Calculated properties

With r²SCAN-D4/SMD//B3LYP-D4, we obtain for the reaction [Si(OH)3–OB(OH)3]⁻(aq) + H2PO4⁻(aq) (Si–O cleavage, borosilicate glass cluster model) (3 further explicit waters, etchant at 1 mol/L, associative path) (remark: this method missed its lab check; continuum solvation is poor at so high a charge) a complexation free energy at 25 °C (reactant complex minus separated reactants) of -16.6 kJ mol⁻¹, a ΔG_TS1 referenced to the separate reactants (Si–O bond making and H transfer, T = 25 °C) of 35.4 kJ mol⁻¹, a Gibbs free energy of the intermediate (adduct) relative to the separated reactants at 25 °C of 27.1 kJ mol⁻¹, a ΔG(isolated reactants → transition state 2) for cleavage of the Si–O bond at 25 °C of 29.7 kJ mol⁻¹ and a ΔG of the product complex vs. separated reactants (25 °C) of -3.3 kJ mol⁻¹.
With r²SCAN+rVV10//rev-vdW-DF2, we obtain for the bond-breaking step HCOOH* → COOH* + hydrogen adatom on rhodium (211) with a preadsorbed CO density of 9.4 nm⁻² (1.07 nm² cell) (remark: the same calculation in rev-vdW-DF2 missed its lab check on clean surfaces' barriers; the barrier may be too high, as the path starts above the reactants' lowest state; the slab's lower magnetic state isn't used) a reaction barrier measured from the adsorbed reactant of 0.97 eV and an ETS(covered) − ETS(clean), both relative to the gas phase of 1.07 eV.
Calculations on the reaction HCOOH* → HCOO* + H* on Mo(321) precovered with 1.2 PhEt per nm² (1.67 nm² cell, PhEt: ethylbenzene) with optB88-vdW//rev-vdW-DF2 (remark: the same calculation in rev-vdW-DF2 missed its lab check on clean surfaces' barriers; the clean surface's cell may differ in width) yield an ETS(covered) − ETS(clean), both relative to the gas phase of -0.29 eV.
Calculations on the reaction SiH3CH3(g) → SiH3* + CH3* (dissociative adsorption) at the two atoms of one dimer (bare Ge and bare Ge) on otherwise Cl-covered Ge(001) with a (2×1) reconstruction (2.56 nm² cell) with r²SCAN+rVV10 (remark: this method missed its lab check on barriers; a higher saddle may lie on the way) yield a barrier height referenced to the adsorbed state of 1.67 eV, an apparent activation energy (TS relative to the separated reactants) of 0.72 eV and an energy barrier of the reverse step of 2.52 eV.
With r²SCAN + T-matrix, we obtain for Pt on Zn's site in ZnInGaO4 (space group R3m) (ordered model, charge +2, 2 unpaired electrons) (remark: not checked against measurements; the defect's scattering is probably a little low; a charged defect's resonance can depend on the cell's size; leaves out scattering by the defect's spin or reorientation; the real, disordered material conducts heat much less well) a lowest phonon scattering resonance frequency (sharp or broad) from phase-shift analysis of 1.2 THz.
Calculations on Au on Ga's site at the As core of the 30° Shockley partial in GaAs (gallium arsenide) (space group F-43m) (Burgers vector 1/6⟨112⟩, line along ⟨110⟩, glide plane (111), core structure: glide set, with its core atoms paired along the line, one defect per 16.0 Å of line) with HSE06 on r²SCAN geometries (remark: not checked against measurements; includes the potential of a charged line, which depends on the cell) yield a core-site defect level (0/-1) above bulk Ev of 0.58 eV.
With r²SCAN+rVV10//rev-vdW-DF2, we obtain for CH3CH2I(ad) → CH3CHI(ad) + H(ad) on Cp/Ir(111) (Cp precoverage 1.9 × 10¹⁴ cm⁻²) (1.61 nm² cell) (remark: not checked against measurements; the layer has a lower arrangement that the search missed) a reaction energy for separately adsorbed reactants and products of -0.37 eV.
Calculations on the band of the Si-N stretch of NH2 bonded to Si (3 modes per cell) at the reacting site after the step N-H* + MoO2Cl2 → N-MoO2Cl* + HCl on Si(100)-(2×1), with one NH2 and one H on each dimer, and every NH2 on the same side of the row (1.2 nm² cell) with rev-vdW-DF2 (remark: not checked against measurements; the product may have lower forms) yield a per-cell infrared absorption intensity for light polarized normal to the surface of 5.1 km/mol.
With CCSD(T)//ωB97X-D3(BJ), we obtain for the reaction of Pt(CH3)2(CO)2 with CH3OH to form Pt(CH3O)(CH3)(CO)2 and CH4 in the gas phase (remark: the same calculation in ωB97M-V missed its lab check on activation energies; its basis overbinds saddles with such heavy atoms, so the barrier is probably too low) an activation enthalpy at 298 K relative to the separated reactants on the singlet surface of 163.2 kJ mol⁻¹.
Calculations on the band of the antisymmetric C-H stretch of CH3 bonded to N (the 3rd highest in wavenumber of 3 such; one mode per cell) at the reacting site before the step O-H* + (O)2Hf(NEtMe)2* → (O)3Hf(NEtMe)* + HNEtMe (earlier: Hf(NEtMe)4 binds at O-H and loses NEtMe as HNEtMe, then the grafted group loses NEtMe as HNEtMe to another O-H) on a-SiO2 surface at a coverage of 4.1 OH/nm² (1.5 nm² cell) with PBEsol (remark: one small patch, and a learned potential made the glass) yield a mean length of the bonds involved in the stretch of 1.111 Å.
With HSE06 on r²SCAN geometries, we obtain for a Zn atom (bonded to 4 O at 1.94 to 2.02 Å) in a-In-Zn-O (cation ratio In:Zn = 1:2) (defect-free, quenched sample 6) (remark: such values missed their lab check; a learned potential made the glass; the sign means little, as η is near 1) a ⁶⁷Zn NMR quadrupolar coupling parameter C_Q of -22.0 MHz.
With r2SCAN, we obtain for a Ga atom (bonded to 4 O and 1 H; to 4 O without the defect; 1.97 Å from the defect) at an O vacancy holding two H (charge +2; as one H on metal and a hydroxyl; the missing O was bonded to 3 Ga; nearest metals Ga at 2.0 Å, Ga at 2.1 Å, Ga at 2.3 Å, Ga at 2.8 Å and Ga at 3.1 Å) in a-In-Ga-O (cation ratio In:Ga = 1:2) (remark: not checked against measurements; a learned potential made the glass; without the cell's charged background, about 0.2 eV higher per unit of positive charge; with the core hole its sign may differ) an initial-state Ga 1s core-level binding energy shift relative to the Ga average in the defect-free film of 0.62 eV and an initial-state Ga 1s core-level binding energy shift relative to the same atom in the defect-free structure of 0.42 eV.
Calculations on vacancy-mediated migration of palladium in CoSi2 (cobalt disilicide) (space group Fm-3m) (starting from Pd on Si's site and a vacancy of Si, whose lowest pair has Pd moved to Co's site, rich limits set by the pure elements or spontaneous vacancies, ignoring other compounds) with PBEsol on r²SCAN geometries (remark: the same calculation in r2SCAN missed its lab check; a structure wasn't relaxed in its final electronic state; an upper bound; diffusion in real samples may be far faster) yield an activation energy of diffusion with equilibrium vacancies, Co-rich of 2.64 eV and an activation energy of diffusion with equilibrium vacancies, Si-rich of 3.51 eV.
Calculations on interstitial Zn in amorphous ZrSiO4 (charge +2, Fermi level at mid-gap, mean over cells' lowest sites) with HSE06 on r²SCAN geometries (remark: not checked against measurements; a learned potential made the glass) yield a solution energy relative to a free Zn atom of -2.34 eV.
Calculations on an In atom (bonded to 6 O; 3.98 Å from the defect) at an O vacancy (charge +2; the missing O was bonded to 3 In and 1 Ga; nearest metals In at 2.2 Å, In at 2.3 Å, In at 2.5 Å, Ga at 2.6 Å and Ga at 3.1 Å) in a-In–Ga–Zn–O with cation ratio In:Ga:Zn = 2:1:3 with HSE06 on r²SCAN geometries (remark: such values missed their lab check, which had only other elements; a learned potential made the glass) yield a ¹¹⁵In quadrupolar coupling constant C_Q of 206 MHz.
Calculations on the reaction O-BCl2* + H2O → O-BCl(OH)* + HCl (co-reactant's ligand exchange; following O-H* + BCl3 → O-BCl2* + HCl; the grafted B is bonded to two O of the surface) on hydroxylated monoclinic HfO2(-111), with 2.3 terminal OH and 2.3 bridging OH per nm² (1.31 nm² cell) with rev-vdW-DF2//r²SCAN+rVV10 (remark: r2SCAN+rVV10 missed its lab check on barriers; other bonds change too; the barrier may be largely the molecule's release from another site; the reference surface relaxed to a lower form) yield a backward activation energy from the adsorbed product complex of 0.62 eV.
With B3LYP-D4/C-PCM with no outer waters, we obtain for aqueous [Cu(C8H4O4)(H2O)5] (octahedral, doublet, ligand bound by 1 carboxyl O; ligand, in any protonation state: phthalate) a Cu–O(carboxyl) distance of 1.944 Å, a shortest Cu–Ow bond distance of 2.038 Å and a largest Cu–Ow bond distance of 2.358 Å.
Calculations on a free-standing 1.05 nm thick (11-20) film of Pd2Al3 (space group P-3m1) (5 atomic layers, 300 K, current along [1-100]) with PBEsol on rescaled r²SCAN geometries (remark: not checked against measurements) yield a ballistic conductance per unit width at E − EF = -0.2 eV of 8.31 G₀/nm, a ballistic conductance per unit width at E − EF = -0.1 eV of 7.65 G₀/nm, a ballistic conductance per unit width at E − EF = +0.1 eV of 6.44 G₀/nm and a ballistic conductance per unit width at E − EF = +0.2 eV of 6.23 G₀/nm.
With r²SCAN+rVV10, we obtain for Sc-doped polar orthorhombic ZrO2 (Pca2₁) with Sc on 12.5% of cation sites and charge-compensating vacancies on 3.12% of O sites ((001) film at 0% biaxial strain, one quasi-random Zr28Sc4O62 cell) a theoretical density of 5.721 g cm⁻³ and an effective frequency of the polar phonons of 262 cm^-1.
Calculations on an In atom (bonded to 5 O at 2.04 to 2.38 Å) in a-In–Ga–Zn–O with cation ratio In:Ga:Zn = 2:3:1 (defect-free, quenched sample 5) with HSE06 on r²SCAN geometries (remark: such values missed their lab check, which had only other elements; a learned potential made the glass; the sign means little, as η is near 1) yield a ¹¹⁵In quadrupolar coupling constant C_Q of -255 MHz.
Calculations on an O atom (bonded to 2 Ga and 2 Zn; 2.50 Å from the defect) at an O vacancy (charge 0; the missing O was bonded to 2 Ga and 1 Zn; nearest metals Zn at 1.6 Å, Ga at 1.7 Å, Ga at 2.3 Å, Ga at 2.8 Å and Zn at 3.7 Å) in amorphous In-Ga-Zn oxide (In:Ga:Zn = 1:2:1) with r2SCAN (remark: not checked against measurements; a learned potential made the glass; with the core hole its sign may differ) yield an initial-state O 1s core-level binding energy shift relative to the O average in the defect-free film of 0.36 eV and an initial-state O 1s core-level binding energy shift relative to the same atom in the defect-free structure of 0.36 eV.
With optB88-vdW//rev-vdW-DF2, we obtain for the elementary step SiH4* + Br* → SiH3* + HBr* on HfSi(210) with Si termination (b < c < a setting) (remark: not checked against measurements) a reaction energy for separately adsorbed reactants and products of 1.55 eV.
With r2SCAN, we obtain for a Zn atom (bonded to 4 O; 3.07 Å from the defect) at an O vacancy holding two H (charge +2; as one H on metal and a hydroxyl; the missing O was bonded to 2 In and 2 Zn; nearest metals In at 1.9 Å, Zn at 2.1 Å, Zn at 2.2 Å, Ga at 3.1 Å and In at 3.2 Å) in a-In–Ga–Zn–O with cation ratio In:Ga:Zn = 1:1:4 (remark: not checked against measurements; a learned potential made the glass; without the cell's charged background, about 0.2 eV higher per unit of positive charge; with the core hole its sign may differ) an initial-state Zn 1s core-level binding energy shift relative to the Zn average in the defect-free film of -0.06 eV and an initial-state Zn 1s core-level binding energy shift relative to the same atom in the defect-free structure of 0.00 eV.
Calculations on chlorine abstraction from adsorbed Al(CH3CH(CH2)CH3)2Cl by the aluminum/ruthenium-terminated (110) face of RuAl to leave Al(CH3CH(CH2)CH3)2 and Cl on the surface with harmonic transition-state theory on optB88-vdW//rev-vdW-DF2 (remark: the same calculation in rev-vdW-DF2 missed its lab check on barriers) yield a lg(k_fwd/s⁻¹) at 200 °C of 9.3, a lg(k_fwd/s⁻¹) at 300 °C of 9.9, a lg(k_fwd/s⁻¹) at 400 °C of 10.4, a log10 of the reverse rate constant in s⁻¹ at 300 °C, per site at unit coverages of 11.2 and a log10 of the reactive uptake coefficient per gas-surface collision at T = 300 °C of 0.0.
With B3LYP-D4/C-PCM, we obtain for the first transition state in the aqueous cleavage of the Si-B bond of SiH2(OH)-BH3⁻ (a cluster model of boron-doped silicon) by acid hydrolysis with H3O⁺ (3 further explicit waters, etchant at 1 mol/L, direct path with no adduct; at this point: H transfer) a r(Si–B_leaving) of 2.001 Å and a magnitude of the imaginary vibrational frequency of 320 cm^-1.
Calculations on ZrN (space group Fm-3m) (in biaxial tension in (110), equal strains in the plane, free along its normal) with PBEsol yield an in-plane Cauchy stress (σ1 + σ2)/2 under 0.8% biaxial strain of 3.98 GPa, an in-plane Cauchy stress (σ1 + σ2)/2 under 2% biaxial strain of 9.49 GPa, an in-plane Cauchy stress (σ1 + σ2)/2 under 4% biaxial strain of 18.1 GPa, an in-plane Cauchy stress (σ1 + σ2)/2 under 6% biaxial strain of 25.7 GPa and an in-plane Cauchy stress (σ1 + σ2)/2 under 8% biaxial strain of 32.0 GPa.
With ωB97X-D3(BJ), we obtain for the transition state of the gas-phase protolysis Sc(Me-amd)Cp2 + HCl → ScCp2Cl + HMe-amd (singlet path, step 1 of 2; HMe-amd: N,N'-dimethylacetamidine, Me-amd: N,N'-dimethylacetamidinate) a separation of the hydrogen and nitrogen atoms between which the reaction forms a bond of 1.45 Å and a MBO of the H–N bond that forms in the reaction of 0.20.
Calculations on [Ti(C3H2O4)2(OH)(H2O)]⁻(aq) (octahedral, singlet, ligand bound by 4 carboxyl O; ligand, in any protonation state: malonate) with B3LYP-D4/C-PCM with no outer waters yield a d_min(Ti–O_carboxyl) of 1.913 Å, a d_max(Ti–O_carboxyl) of 1.988 Å, a Ti–OH distance of 1.814 Å and a distance between titanium and the coordinated water oxygen of 2.153 Å.
With harmonic transition-state theory on r²SCAN+rVV10//rev-vdW-DF2, we obtain for Al–hfac bond scission in Al(hfac)* on copper(111), leaving Al* and hfac* (hfac: hexafluoroacetylacetonate) (remark: the same calculation in rev-vdW-DF2 missed its lab check on barriers) a lg(k_fwd/s⁻¹) at 200 °C of -8.7, a lg(k_fwd/s⁻¹) at 300 °C of -4.8, a lg(k_fwd/s⁻¹) at 400 °C of -2.1 and a log10 of the reverse rate constant in s⁻¹ at 300 °C, per site at unit coverages of 11.7.
Calculations on the gas-phase dissociative electron attachment e⁻ + NbPhCl4 → NbPhCl3⁻ + Cl with ωB97M-V//ωB97X-D3(BJ) (remark: not checked against measurements) yield a thermochemical onset at 0 K of 0.63 eV.
Calculations on a substitutional tellurium impurity at the oxygen site (TeO) in alpha-alumina (space group R-3c) (net spin 1 μB at charge -1 and 0 μB at charge -2) with DD-r²SCAN (remark: one charge is never the lowest (negative U); such values missed their lab check) yield a vertical optical ionization energy, electron to the conduction band, initial charge state -2 of 3.10 eV and a vertical emission energy for radiative capture of a hole by the defect in charge state -2 of 7.05 eV.
With r²SCAN+rVV10, we obtain for tetragonal (P42/nmc) Hf0.5Zr0.5O2 with Tm on 6.25% of the cation sites and compensating vacancies on 1.56% of the O sites (stress-free, one quasi-random Hf15Zr15Tm2O63 cell) (remark: not checked against measurements) a shortest axis of the pseudocubic unit cell of 5.077 Å, an intermediate axis length of the pseudocubic unit cell of 5.085 Å and a longest pseudocubic axis of 5.165 Å.